DFT results

monoclinic lithium iron selenide Li₂FeSe₃ (Cm) was studied in GGA-PBE (remark: doubtful: it includes the strain energy of another functional's geometry), where its ΔHf equals -0.60 eV per atom.
Within DFT-LDA, monoclinic tin copper oxide SnCuO₂ (Cm) is found to have a ΔHf of -0.88 eV per atom.
Within GGA-PBE, SnC7 (Pmm2) is found to have a ΔHf of 1.05 eV per atom.
rhombohedral SrAg₄AsSb (R3m) was studied in PBE+D4, where its ΔHf equals -0.26 eV per atom.
tetragonal strontium hafnium zirconium oxide Sr₂HfZrO₆ (P4/mmm) was studied in SCAN (remark: doubtful: it includes the strain energy of another functional's geometry), where its ΔHf equals -3.68 eV per atom.
Within PET-OMat-S (machine-learned potential), hexagonal cerium nickel arsenide CeNiAs (P6₃/mmc) is found to have a ΔHf of -1.02 eV per atom.
SnC (P63/mmc) was studied in DFT-LDA, where its ΔHf equals 1.42 eV per atom.
Within PET-MAD-S 1.6 (machine-learned potential), orthorhombic zinc tin selenide ZnSn₅Se₆ (Cmm2) is found to have a ΔHf of -0.31 eV per atom.
Within DFT-LDA, HfZr5N6 (C2/m) is found to have a ΔHf of -2.44 eV per atom.
Within SevenNet-l3i5+D3(BJ) (machine-learned potential), tetragonal SrPbTiSnO₆ (P4mm) is found to have a ΔHf of -2.34 eV per atom.
Within SevenNet-0 (machine-learned potential), WV2CrN4 (P-3m1) is found to have a ΔHf of -0.72 eV per atom.
MnFeNi (P3m1) was studied in GGA-PBEsol, where its ΔHf equals 0.02 eV per atom.